First-principles data

formula	space group	system	method	remark	highest Γ-point phonon frequency [cm-1]
ordered Mg0.5Hg0.25Zn0.25Se	P3m1, trigonal	-	DFT-PBEsol	without LO-TO splitting	310
B20 PtAl	P213	+0.75% shear strain between [110] and [001]	DFT-r2SCAN	without LO-TO splitting	342
Sc3CuAl3Ge2	P-62m	-	PET-OMAD-S (machine-learned potential)	without LO-TO splitting	349
TiCo2Pt	P4/mmm, tetragonal	-0.75% biaxial strain in the (001) plane	DFT-PBEsol	doubtful: the cells may be in different spin or electronic states, so their differences needn't come from the stated change; without LO-TO splitting	264
Y6C3Se2S	C2/m	at 1.5 GPa	DFT-PBEsol	without LO-TO splitting	462
V3Cu	Cmmm, orthorhombic	at 20 GPa	DFT-HSE06	without LO-TO splitting	310
Nb5V	C2/m, monoclinic	-	DFT-r2SCAN	without LO-TO splitting	199
ordered HgS0.5Se0.25Te0.25	P-4m2, tetragonal	-	DFT-PBEsol	without LO-TO splitting	236
CaSn2Se3	P-3m1, trigonal	-	DFT-r2SCAN	without LO-TO splitting	210
K2N3I	P4/mbm	-	DFT-PBEsol	without LO-TO splitting	2177
Mg3WN3	Cmcm, orthorhombic	-	DFT-PBEsol	without LO-TO splitting	798
Ag2ZnSnS4	I-42m, tetragonal	-1% biaxial strain in the (110) plane	PET-OMAD-S (machine-learned potential)	without LO-TO splitting	331